Computed values

When an O atom (in C5H13O2Si; bonded to C and Si) of reacted Si(nPr)(OMe)3 (split into C5H13O2Si (on Mo) and CH3O (on Mo)) on bare Mo(110) slab (coverage 0.65 per nm²) is calculated with PBEsol ΔSCF on r2SCAN+rVV10 geometries (remark: its lab check passed, but had no case like this; other products may be lower), the core-level O 1s binding energy (from the Fermi level, calibrated to one measured line) is 532.35 eV.